PBEsol ΔSCF on r²SCAN+rVV10 geometries run on SiO₂(101) (α-cristobalite, single SiOH: 4.9 nm⁻²), C atom (in C10H23MoN3; bonded to 3 H and C; one of 6 alike) of the adsorbed product of the step O-Mo(NtBu)2(NMe2)* + O → O-Mo(NtBu)2(NMeCH2)* + OH (earlier: Mo(NtBu)2(NMe2)2 binds at O-H and loses NMe2 as HNMe2), coverage 0.61 per nm² (remark: not checked against measurements; the product may have lower forms) finished: core-level C 1s binding-energy shift (relative to C bonded to 3 H and C in gaseous Mo(NtBu)2(NMe2)2) = 0.02 eV
r²SCAN ΔSCF on r²SCAN+rVV10 geometries run on clean (0001) surface of ruthenium, C atom (bonded to H, 2 C and Mg; one of 2 alike) of intact adsorbed MgCp2, coverage 0.99 per nm² (remark: not checked against measurements; partly dissociated, with a bond stretched by over 18%) finished: core-level C 1s binding-energy shift (relative to C bonded to H, 2 C and Mg in gaseous MgCp2, after adding the adsorbate-free surface's work function) = -0.51 eV, initial-state part of the C 1s shift (relative to C bonded to H, 2 C and Mg in gaseous MgCp2, after adding the adsorbate-free surface's work function) = 1.96 eV, final-state (screening) part of the C 1s shift (relative to C bonded to H, 2 C and Mg in gaseous MgCp2, after adding the adsorbate-free surface's work function) = -2.47 eV
PBEsol ΔSCF on r²SCAN+rVV10 geometries run on clean (-111) face of HfO₂ in the monoclinic phase, C atom (bonded to H, O and 2 C) of intact adsorbed iPrOH, coverage 0.76 per nm² (remark: not checked against measurements) finished: core-level C 1s binding-energy shift (relative to C bonded to H, O and 2 C in gaseous iPrOH) = -0.41 eV
r²SCAN ΔSCF on r²SCAN+rVV10 geometries run on clean (110) surface of molybdenum, C atom (bonded to H and 2 C, and to Mo of the surface; C-C 1.44 to 1.46 Å, C-surface Mo 2.20 Å; one of 3 alike) of intact adsorbed PhSH, coverage 0.89 per nm² (remark: not checked against measurements; at best metastable, as a reacted form is lower) finished: core-level C 1s binding-energy shift (relative to C bonded to H and 2 C in gaseous PhSH, 1.39 and 1.39 Å from its heavy neighbours, after adding the adsorbate-free surface's work function) = -1.66 eV, initial-state part of the C 1s shift (relative to C bonded to H and 2 C in gaseous PhSH, 1.39 and 1.39 Å from its heavy neighbours, after adding the adsorbate-free surface's work function) = 1.09 eV, final-state (screening) part of the C 1s shift (relative to C bonded to H and 2 C in gaseous PhSH, 1.39 and 1.39 Å from its heavy neighbours, after adding the adsorbate-free surface's work function) = -2.75 eV